* Sc$_2$ON (R-3m, No. 166): r2SCAN+rVV10 formation energy -2.84 eV per atom